DFT results

1. MoOCl(ad) → MoO(ad) + Cl(ad) on β-Mo₂N(001) (Mo/N-terminated): rev-vdW-DF2 (remark: the saddle has no imaginary mode on a rigid slab) stretched Mo-Cl bond length in the TS geometry (bond breaking) 4.58 angstrom, net Bader charge of the adsorbate at the transition state -1.02 e, ZPE correction to E_a,fwd -0.03 eV